First-principles data

We ran r2SCAN on tetragonal Ca2PtSi2 (P4/mbm) and found that its ⟨V_Bader⟩(Ca) is 13.5 Å^3, its ⟨V_Bader⟩(Pt) is 29.2 Å^3 and its ⟨V_Bader⟩(Si) is 21.3 Å^3.
When monoclinic ordered Ba0.25Sr0.25Ca0.5Se (P2/m) is calculated with r2SCAN+rVV10, the ⟨V_Bader⟩(Ba) is 26.5 Å^3, the ⟨V_Bader⟩(Sr) is 19.8 Å^3, the ⟨V_Bader⟩(Ca) is 14.3 Å^3 and the ⟨V_Bader⟩(Se) is 40.1 Å^3.
When Y2Ni4Ga3Ge (P-4m2) is calculated with r2SCAN, the ⟨V_Bader⟩(Y) is 15.2 Å^3, the ⟨V_Bader⟩(Ni) is 15.7 Å^3, the ⟨V_Bader⟩(Ga) is 16.2 Å^3 and the ⟨V_Bader⟩(Ge) is 17.6 Å^3.
When orthorhombic Ga2P4Sr3 (Pnnm) is calculated with r2SCAN+rVV10, the ⟨V_Bader⟩(Sr) is 19.4 Å^3, the ⟨V_Bader⟩(Ga) is 15.9 Å^3 and the ⟨V_Bader⟩(P) is 33.2 Å^3.
When rhombohedral CHf4N3 (R-3m) is calculated with r2SCAN, the ⟨V_Bader⟩(Hf) is 11.1 Å^3, the ⟨V_Bader⟩(C) is 13.3 Å^3 and the ⟨V_Bader⟩(N) is 12.3 Å^3.
When hexagonal In2Pd3Sr (P6/mmm) is calculated with r2SCAN, the ⟨V_Bader⟩(Sr) is 20.0 Å^3, the ⟨V_Bader⟩(Pd) is 22.7 Å^3 and the ⟨V_Bader⟩(In) is 19.4 Å^3.
When triclinic Br8CsHg2In (P-1) is calculated with r2SCAN+rVV10, the ⟨V_Bader⟩(Cs) is 39.2 Å^3, the ⟨V_Bader⟩(Hg) is 24.6 Å^3, the ⟨V_Bader⟩(In) is 15.3 Å^3 and the ⟨V_Bader⟩(Br) is 35.9 Å^3.
When monoclinic CaCrKO4 (P2_1/m) is calculated with r2SCAN+U, the ⟨V_Bader⟩(K) is 20.5 Å^3, the ⟨V_Bader⟩(Ca) is 12.1 Å^3, the ⟨V_Bader⟩(Cr) is 7.6 Å^3 and the ⟨V_Bader⟩(O) is 17.8 Å^3.
When rhombohedral Cs3PuS8Tb3 (R-3m) is calculated with r2SCAN+rVV10, the ⟨V_Bader⟩(Cs) is 36.4 Å^3, the ⟨V_Bader⟩(Tb) is 16.3 Å^3, the ⟨V_Bader⟩(Pu) is 18.8 Å^3 and the ⟨V_Bader⟩(S) is 32.8 Å^3.
When tetragonal CaGaGeIr2 (P4/nmm) is calculated with r2SCAN, the ⟨V_Bader⟩(Ca) is 13.0 Å^3, the ⟨V_Bader⟩(Ir) is 23.8 Å^3, the ⟨V_Bader⟩(Ga) is 14.0 Å^3 and the ⟨V_Bader⟩(Ge) is 14.9 Å^3.
We ran r2SCAN on Ni2AgGa2 (P4/mbm) and found that its ⟨V_Bader⟩(Ni) is 12.6 Å^3, its ⟨V_Bader⟩(Ag) is 16.5 Å^3 and its ⟨V_Bader⟩(Ga) is 12.4 Å^3.
We ran r2SCAN+U on monoclinic CrMgMn3O8 (C2/m) and found that its ⟨V_Bader⟩(Mg) is 4.8 Å^3, its ⟨V_Bader⟩(Mn) is 7.1 Å^3, its ⟨V_Bader⟩(Cr) is 7.9 Å^3 and its ⟨V_Bader⟩(O) is 13.1 Å^3.
We ran r2SCAN on monoclinic Cd2Na3S6Sb (C2/m) and found that its ⟨V_Bader⟩(Na) is 9.4 Å^3, its ⟨V_Bader⟩(Cd) is 16.7 Å^3, its ⟨V_Bader⟩(Sb) is 15.0 Å^3 and its ⟨V_Bader⟩(S) is 29.7 Å^3.
We ran r2SCAN on orthorhombic Fe2ZnZr6 (Immm) and found that its ⟨V_Bader⟩(Zr) is 18.8 Å^3, its ⟨V_Bader⟩(Fe) is 20.8 Å^3 and its ⟨V_Bader⟩(Zn) is 23.4 Å^3.
When orthorhombic cobalt disulfide (Pnma) is calculated with r2SCAN, the ⟨V_Bader⟩(Co) is 9.1 Å^3 and the ⟨V_Bader⟩(S) is 17.3 Å^3.
We ran r2SCAN on tetragonal BaInPdSi2 (I4mm) and found that its ⟨V_Bader⟩(Ba) is 25.3 Å^3, its ⟨V_Bader⟩(Pd) is 22.7 Å^3, its ⟨V_Bader⟩(In) is 23.5 Å^3 and its ⟨V_Bader⟩(Si) is 20.5 Å^3.